At the DFT-r2SCAN level, La₂PdCu₃As₄ [P-4m2] shows an a of 4.364 Å and a c-axis lattice parameter of 9.821 Å.

At the DFT-r2SCAN level, Re_Mo in TaMoIr₂Co₄ [Amm2] (1/4 substitution) shows an a of 4.230 Å, a cell length b of 5.322 Å, a c-axis lattice parameter of 9.123 Å, a mean dopant–neighbour distance over the 12 closest atoms of 2.623 Å and a relative change in volume per atom of -0.171 %.